Simulation summary

| Formula | Symmetry | Theory | Result |
|---|---|---|---|
| YCr | P6/mmm, #191 | r²SCAN | density 4.17 g/cm³; energy above competing phases 356 meV/atom; cohesive energy 3.45 eV/atom; states at Fermi level 0.57 per eV per atom |
| NiFeHTeO<sub>6</sub> | P1, #1 | r²SCAN+U | calculated least direct gap 2.77 eV |